Pb4S3Te (Cmmm); HSE06; formation energy: -0.51 eV per atom